[r²SCAN] Au₆Y₅La [Cmmm, no. 65]: unscreened plasma energy of free electrons = 4.50 eV, lowest plasmon = 11.99 eV, plasmonic quality −ε1/ε2 at 633 nm = 0.41, sunlight absorbed by an opaque piece = 38 %, daylight through a 10 nm film = 45 %, width of hyperbolic range = 0.00 eV
[r²SCAN] Ti₂NH [P3m1, no. 156]: unscreened plasma energy of free electrons = 3.52 eV, least unscreened plasma energy over polarisations = 3.40 eV, lowest plasmon = 4.70 eV, width of clear window above plasmon = 0.00 eV, plasmonic quality −ε1/ε2 at 633 nm = 0.13, sunlight absorbed by an opaque piece = 42 %
[r²SCAN] Sn₂LaLi [Cmcm, no. 63]: unscreened plasma energy of free electrons = 3.22 eV, least unscreened plasma energy over polarisations = 1.72 eV, lowest plasmon = 12.90 eV, sunlight absorbed by an opaque piece = 46 %, daylight through a 10 nm film = 27 %, width of hyperbolic range = 0.00 eV
[r²SCAN] TaWSi [Pnma]: unscreened plasma energy of free electrons = 4.16 eV, least unscreened plasma energy over polarisations = 3.59 eV, lowest plasmon = 22.28 eV, sunlight absorbed by an opaque piece = 41 %, daylight through a 10 nm film = 22 %, width of hyperbolic range = 0.00 eV
[r²SCAN] SnTl₅Ca₆ [Cmmm, no. 65]: unscreened plasma energy of free electrons = 5.39 eV, least unscreened plasma energy over polarisations = 4.61 eV, lowest plasmon = 10.67 eV, plasmonic quality −ε1/ε2 at 633 nm = 1.6, sunlight absorbed by an opaque piece = 27 %, daylight through a 10 nm film = 48 %
[r²SCAN] Sn₃Pt₄La₂Ge [P-4m2, no. 115]: unscreened plasma energy of free electrons = 4.37 eV, least unscreened plasma energy over polarisations = 2.45 eV, lowest plasmon = 12.57 eV, plasmonic quality −ε1/ε2 at 633 nm = 0.23, sunlight absorbed by an opaque piece = 43 %, daylight through a 10 nm film = 35 %
[r²SCAN] IrTa [P2₁/m, no. 11]: unscreened plasma energy of free electrons = 5.38 eV, least unscreened plasma energy over polarisations = 4.05 eV, lowest plasmon = 15.37 eV, sunlight absorbed by an opaque piece = 44 %, daylight through a 10 nm film = 20 %, width of hyperbolic range = 0.00 eV
[r2SCAN+rVV10] Sr2SnN [Cmcm]: unscreened plasma energy of free electrons = 3.73 eV, least unscreened plasma energy over polarisations = 0.42 eV, lowest plasmon = 7.46 eV, sunlight absorbed by an opaque piece = 53 %, daylight through a 10 nm film = 40 %, width of hyperbolic range = 1.70 eV
[r²SCAN] Mo₂TaTi [Fm-3m, no. 225]: unscreened plasma energy of free electrons = 7.84 eV, lowest plasmon = 10.98 eV, plasmonic quality −ε1/ε2 at 633 nm = 0.11, sunlight absorbed by an opaque piece = 33 %, daylight through a 10 nm film = 25 %, mean interband ε2 from 800 to 2500 nm = 31
[r²SCAN] RuMnYSi₂ [I-4m2, no. 119]: unscreened plasma energy of free electrons = 3.75 eV, least unscreened plasma energy over polarisations = 3.56 eV, lowest plasmon = 16.92 eV, sunlight absorbed by an opaque piece = 48 %, daylight through a 10 nm film = 27 %, width of hyperbolic range = 0.00 eV
[r2SCAN+rVV10] AuAgBaSb₂ [I-4m2, no. 119]: unscreened plasma energy of free electrons = 2.73 eV, lowest plasmon = 11.14 eV, sunlight absorbed by an opaque piece = 51 %, daylight through a 10 nm film = 28 %, width of hyperbolic range = 0.00 eV, mean interband ε2 from 800 to 2500 nm = 19
[r²SCAN] LaGaAl2 [Ama2]: unscreened plasma energy of free electrons = 3.56 eV, least unscreened plasma energy over polarisations = 2.68 eV, lowest plasmon = 13.35 eV, plasmonic quality −ε1/ε2 at 633 nm = 0.30, sunlight absorbed by an opaque piece = 38 %, daylight through a 10 nm film = 18 %
[r²SCAN] Al₃Ti₁₀Sb₃ [P-62m, no. 189]: unscreened plasma energy of free electrons = 2.19 eV, least unscreened plasma energy over polarisations = 1.82 eV, lowest plasmon = 17.31 eV, plasmonic quality −ε1/ε2 at 633 nm = 0.19, sunlight absorbed by an opaque piece = 45 %, daylight through a 10 nm film = 28 %
[r²SCAN] Zn₂Au₃Ta [P4/mmm, no. 123]: unscreened plasma energy of free electrons = 6.79 eV, least unscreened plasma energy over polarisations = 5.12 eV, lowest plasmon = 12.53 eV, plasmonic quality −ε1/ε2 at 633 nm = 0.78, sunlight absorbed by an opaque piece = 30 %, daylight through a 10 nm film = 36 %
[r²SCAN] SnTiSb [Fddd, no. 70]: unscreened plasma energy of free electrons = 3.27 eV, least unscreened plasma energy over polarisations = 2.78 eV, lowest plasmon = 16.42 eV, sunlight absorbed by an opaque piece = 43 %, daylight through a 10 nm film = 19 %, width of hyperbolic range = 0.00 eV
[r²SCAN] Ga₃PdScY₂Ge₂ [Amm2, no. 38]: unscreened plasma energy of free electrons = 3.27 eV, least unscreened plasma energy over polarisations = 3.08 eV, lowest plasmon = 14.79 eV, sunlight absorbed by an opaque piece = 46 %, daylight through a 10 nm film = 21 %, width of hyperbolic range = 0.00 eV